DFT results

compound	space group	theory	density of states within about 0.2 eV of the Fermi level [states/eV per atom]	spin polarisation near the Fermi level [%]	largest spin moment on one atom [μB]
CoAu2In2	P3m1	hybrid DFT (HSE06)	0.253	-11.15	2.038